Calculated properties

Crystal & System & Functional & Remark & Result \\
\hline
loss of one H atom from adsorbed NH3 to the Mo(321) surface, leaving NH2* and H*, at a CH2CHCH2 precoverage of 2.7 per nm² & A = 1.11 nm² & harmonic transition-state theory on rev-vdW-DF2 & this method missed its lab check on clean surfaces' barriers & log10 k_f(200 °C) in s⁻¹ 7.5; log10 k_f(300 °C) in s⁻¹ 8.2; log10 k_f(400 °C) in s⁻¹ 8.8; log10 of the reverse rate constant in s⁻¹ at 300 °C, per site at unit coverages -3.2 \\
AlH2–N(CH3)2 bond cleavage in adsorbed AlH2(N(CH3)2), leaving AlH2* and N(CH3)2*, on the Al/Ru-terminated (110) surface of RuAl & - & harmonic transition-state theory on r²SCAN+rVV10//rev-vdW-DF2 & the same calculation in rev-vdW-DF2 missed its lab check on barriers; the slab's lower magnetic state isn't used & log10 k_f(200 °C) in s⁻¹ -0.3; log10 k_f(300 °C) in s⁻¹ 1.7; log10 k_f(400 °C) in s⁻¹ 3.1; log10 of the reverse rate constant in s⁻¹ at 300 °C, per site at unit coverages 11.1; log₁₀ of the surface reaction probability per collision from the gas phase at 300 °C 0.0 \\
CH3CH2I* dissociation to CH2CH2I* and H* on the Ir(111) surface with 1.9 preadsorbed EtCp ligands per nm² & A = 1.61 nm² & harmonic transition-state theory on r²SCAN+rVV10//rev-vdW-DF2 & the same calculation in rev-vdW-DF2 missed its lab check on clean surfaces' barriers; further bonds break past the saddle & log10 k_f(200 °C) in s⁻¹ 10.8; log10 k_f(300 °C) in s⁻¹ 11.2; log10 k_f(400 °C) in s⁻¹ 11.5; log10 of the reverse rate constant in s⁻¹ at 300 °C, per site at unit coverages 10.6 \\
reaction RuCp2* → Ru(cyclo[CCHCHCHCH])(Cp)* + H* on Ru(0001) precovered with 7.5 CO per nm² & A = 1.59 nm² & harmonic transition-state theory on optB88-vdW//rev-vdW-DF2 & the same calculation in rev-vdW-DF2 missed its lab check on clean surfaces' barriers; may be too fast, as any rise to the separated fragments isn't counted & log10 k_f(200 °C) in s⁻¹ 9.4; log10 k_f(300 °C) in s⁻¹ 10.0; log10 k_f(400 °C) in s⁻¹ 10.5 \\
the reaction cyclo[C(CH3)(SiI)CHCHCHCH]* → cyclo[C(CH3)(Si)CHCHCHCH]* + I* on Si-terminated HfSi(210) (axes b < c < a) & - & harmonic transition-state theory on r²SCAN+rVV10//rev-vdW-DF2 & the same calculation in rev-vdW-DF2 missed its lab check on barriers; no saddle, as the path falls straight to the products & log10 k_f(200 °C) in s⁻¹ 9.5; log10 k_f(300 °C) in s⁻¹ 10.0; log10 k_f(400 °C) in s⁻¹ 10.4; log10 of the reverse rate constant in s⁻¹ at 300 °C, per site at unit coverages 11.6 \\
TaNBr4(a) → TaBr4(a) + N(a) step on an ε-TaN(10-11) slab terminated by N & - & harmonic transition-state theory on RPBE//rev-vdW-DF2 & a lower path, on which other bonds change too, may exist & log10 k_f(200 °C) in s⁻¹ -11.8; log10 k_f(300 °C) in s⁻¹ -7.5; log10 k_f(400 °C) in s⁻¹ -4.5; log10 of the reverse rate constant in s⁻¹ at 300 °C, per site at unit coverages -4.7 \\
the reaction HfH(NH2)* → Hf(NH2)* + H* on Hf/N-terminated HfN(100) & - & harmonic transition-state theory on r²SCAN+rVV10//rev-vdW-DF2 & the same calculation in rev-vdW-DF2 missed its lab check on barriers & log10 k_f(200 °C) in s⁻¹ 0.3; log10 k_f(300 °C) in s⁻¹ 2.6; log10 k_f(400 °C) in s⁻¹ 4.2; log10 of the reverse rate constant in s⁻¹ at 300 °C, per site at unit coverages 9.5 \\
the reaction CHCHCCHC* → CHCHCCH* + C* on Mo/Si-terminated tetragonal MoSi2(110) & - & harmonic transition-state theory on r²SCAN+rVV10//rev-vdW-DF2 & the same calculation in rev-vdW-DF2 missed its lab check on barriers & log10 k_f(200 °C) in s⁻¹ -1.4; log10 k_f(300 °C) in s⁻¹ 1.2; log10 k_f(400 °C) in s⁻¹ 3.0; log10 of the reverse rate constant in s⁻¹ at 300 °C, per site at unit coverages -0.5 \\